Simulation summary

formula & system & method & remark & net GPC (Mo, 200 °C) [atoms/nm²] & net GPC (Mo, 300 °C) [atoms/nm²] \\
\hline
Mo thermal ALD on Mo(110) with MoO$_2$Cl$_2$ as the precursor and SiH(CH$_3$)$_3$ as the co-reactant & doses: 10 Pa for 2 s then 100 Pa for 10 s, with 5 s purges & a mean-field microkinetic model on RPBE//rev-vdW-DF2 (worse than guessing on published processes) & this model missed its lab check; some by-products' volatility is assumed; saturation is unsure, as dense layers rebuild the surface; no growth of Mo, with solid C favoured; that may be false, as this functional puts deposition too far uphill & 0.00 & 0.00 \\